r²SCAN predicts that a (1 1 0)-oriented surface of BeLi5Mn2N3S [#7] (remark: may be polar) has a surface energy of 0.85 J/m2. r²SCAN gives a (11-23)-oriented surface of C14 Laves phase Fe2Nb [#194] a surface energy of 2.76 J/m2. r²SCAN predicts that a (01-11)-oriented surface of Mg3P8Sr4Zn5 [#156] has a surface energy of 0.75 J/m2. r²SCAN gives the (310) surface of Fe4CoSiB2 [I4/mcm] a surface energy of 2.42 J/m2. r²SCAN gives the (201) surface of Sr2ScCrAsO3 [P4/nmm] (remark: perhaps lowered by a distortion) a surface energy of 1.04 J/m2. r²SCAN predicts that a (1 1 1)-oriented surface of double perovskite BiCl6Cs2Cu (remark: perhaps lowered by a distortion) has a surface energy of 0.24 J/m2. r²SCAN gives a (1 0 0)-oriented surface of FeMn2Ru [#123] a surface energy of 2.27 J/m2. r²SCAN gives the (001) surface of NbAs [I41md] a surface energy of 2.12 J/m2.